{"formula": "Re2NaO6", "sg": "Fm-3m, cubic", "case": "wavelength: 633, thickness: 10", "xc": "r2SCAN, from the optical spectrum", "plasma energy of the free electrons [eV]": 6.10}
{"formula": "MAX-phase GaMo2C", "xc": "DFT-r2SCAN", "formation energy [eV per atom]": -0.1}
{"formula": "Na2SnAs2", "sg": "Pna21", "xc": "r2SCAN+rVV10", "density [g/cm³]": 3.90, "cohesive energy [eV/atom]": 2.78}
{"formula": "PdBrCl", "sg": "P3m1", "xc": "G0W0 from r2SCAN", "least direct gap by G0W0 from r2SCAN [eV]": 2.31, "excess of the least direct gap over the band gap by G0W0 from r2SCAN [eV]": 0.06}
{"formula": "Mn2CoCuO6", "sg": "P1, triclinic", "xc": "PBEsol, harmonic", "lowest optical phonon at Γ (negative if imaginary) by PBEsol [cm⁻¹]": 139, "highest phonon at Γ without the LO shift by PBEsol [cm⁻¹]": 617, "lowest phonon among the waves that double the cell (negative if imaginary) by PBEsol [cm⁻¹]": 75, "most imaginary phonon (negative, or 0 if there is none) by PBEsol [cm⁻¹]": 0, "top of the phonon spectrum by PBEsol [cm⁻¹]": 620, "mean phonon frequency by PBEsol [cm⁻¹]": 362}
{"formula": "Cu2La2Br", "sg": "P-6m2, hexagonal", "xc": "DFT-r2SCAN", "calculated band gap [eV]": 0.0}
{"formula": "lead sulfide", "sg": "Pnma, orthorhombic", "xc": "r2SCAN+rVV10", "formation energy [eV per atom]": -0.7, "experimental value": "PbS (Fm-3m): formation enthalpy = -100.4 kJ/mol (298 K)"}
{"formula": "In4NiCa", "sg": "Cmcm, orthorhombic", "xc": "r2SCAN, for the best-conducting or the mean polarisation", "energy of the lowest plasmon for the best-conducting or the mean polarisation [eV]": 11.75}
{"formula": "Zn2NI", "sg": "I-42d, tetragonal", "xc": "DFT-r2SCAN", "net magnetic moment [μB per atom]": 0.0}
{"formula": "Sc2BaTe4", "sg": "Pnma, orthorhombic", "xc": "r2SCAN+rVV10", "density [g/cm³]": 5.47, "energy above competing phases [meV/atom]": -32, "cohesive energy [eV/atom]": 4.60}
{"formula": "potassium sodium niobate", "sg": "R3m, rhombohedral", "xc": "r2SCAN, of the electrons alone, at long wavelengths", "refractive index": 2.196, "birefringence": 0.094, "experimental value": "Na0.5K0.5NbO3 (alloy, Amm2): refractive index = 2.23 (film, at 670 nm, along c, 298 K, approximate value, waveguide refractometry)"}
{"formula": "bulk Janus 2H-molybdenum sulfide selenide", "xc": "r2SCAN+rVV10", "volume [Å³ per atom]": 19}